{"compound": "an extra Nb atom in amorphous TaB2", "system": "relaxed from the largest voids, mean over sites", "method": "PBEsol on r²SCAN geometries", "remark": "the same calculation in r2SCAN missed its lab check; a learned potential made the glass; other atoms move most in some hops; single hops understate the barrier to diffusion", "migration barrier of the lowest-energy single hop, relative to its starting site [eV]": 3.25, "dissolution energy at the saddle point of the lowest-barrier hop, relative to bulk Nb [eV]": 2.75}
{"compound": "an extra Na atom in amorphous W36Si14N50", "system": "relaxed from the largest voids, mean over sites", "method": "PBEsol on r²SCAN geometries", "remark": "the same calculation in r2SCAN missed its lab check; a learned potential made the glass; the glass settled further at some sites; single hops understate the barrier to diffusion", "migration barrier of the lowest-energy single hop, relative to its starting site [eV]": 2.23, "dissolution energy at the saddle point of the lowest-barrier hop, relative to bulk Na [eV]": 1.23}